## monoclinic ZrO2 in P21/c, C on O's site next to La on Zr's site, charge 0, spin 1/2, on the O site with 4 Zr at a mean 2.21 Å, about C1 symmetry, nucleus: Zr with 6 O at 2.02 to 2.39 Å and 1 C at 2.15 Å, 2.15 Å from the atom with the most spin
DD-PBE0 on HSE06 geometries results
remark: the isotropic part lacks core polarization
axial ⁹¹Zr hyperfine coupling b (A∥ = a + 2b): -1.35 MHz

## gas-phase reaction TiCl4 + PH3 → Ti(PH2)Cl3 + HCl
transition-state theory with Eckart tunneling on ωB97M-V//ωB97X-D3(BJ) results
remark: this method missed its lab check on rates
log10 of the rate constant in cm³ molecule⁻¹ s⁻¹ (100 °C, high-pressure limit): -34.8
log10 of the rate constant in cm³ molecule⁻¹ s⁻¹ (200 °C, high-pressure limit): -30.1
log10 of the rate constant in cm³ molecule⁻¹ s⁻¹ (300 °C, high-pressure limit): -27.0
log10 of the rate constant in cm³ molecule⁻¹ s⁻¹ (400 °C, high-pressure limit): -24.7

## monolayer In2S2Se in the α-In2Se3 structure with atomic sequence S–In–S–In–Se from bottom to top, relaxed from a polar start, fourfold metal below and sixfold above
HSE06 on r2SCAN+rVV10 geometries results
remark: not checked against measurements; another form is lower than the polar one
calculated band gap: 1.3 eV

## H GB diffusion in fcc Ir (along the Σ3(111)[1-10] STGB)
DFT-PBEsol results
remark: the same calculation in r2SCAN missed its lab check
energy of the substitutional H above the most stable state of H there: 0.74 eV
energy of the interstitial H above the most stable state of H there: 0.00 eV

## gaseous NbF5(NHMe2), name: (dimethylamine)pentafluoroniobium
ωB97M-V//ωB97X-D3(BJ) results
N 2p share of the orbital emptied by vertical ionization: 54 %
H 1s share of the orbital emptied by vertical ionization: 19 %
C 2p share of the orbital emptied by vertical ionization: 11 %
F 2p share of the orbital emptied by vertical ionization: 8 %
root-mean-square radius of the orbital emptied by vertical ionization: 1.8 Å

## hydroxylated hexagonal La2O3(0001) surface with 10.0 OH/nm², reaction OH* + H2O2 → OOH* + H2O (surface group's replacement), 1.20 nm² cell
HSE06-D3(BJ)//r2SCAN+rVV10 results
remark: not checked against measurements; a higher saddle may lie on the way; the barrier may be largely the molecule's release from another site; the product isn't quite the equation's
activation barrier (from the adsorbed state): 0.51 eV
transition-state energy (relative to the separated reactants): -0.74 eV
reverse barrier (from the adsorbed products): 0.01 eV
overall barrier (largest rise from any state to a later one, desorption included): 0.91 eV

## amorphous InGaZnO4 with a surface OH density of 6.9 nm⁻², band of the Si-H stretch of SiH3 bonded to O (the 2nd highest in wavenumber of 3 such; one mode per cell) at the reacting site after the step O-H* + SiH3(NiPr2) → O-SiH3* + HNiPr2, 1.2 nm² cell
DFT-PBEsol results
remark: such values missed their lab check in r2SCAN+rVV10; one small patch, and a learned potential made the glass; the product may have lower forms
harmonic wavenumber: 2115 cm-1

## h-BN in P63/mmc, Be on B's site next to Be on B's site, at the measured lattice, charge +1, spin 3/2, about C1 symmetry, nucleus: Be with 4 N at 1.62 to 1.95 Å, part of the defect, 1.62 Å from the atom with the most spin
r2SCAN on HSE06 geometries results
isotropic ⁹Be hyperfine coupling a: 4.15 MHz
axial ⁹Be hyperfine coupling b (A∥ = a + 2b): 0.26 MHz
quadrupole coupling eQVzz/h of ⁹Be: 0.83 MHz
net spin on the atom (in its Voronoi cell): -0.001 electrons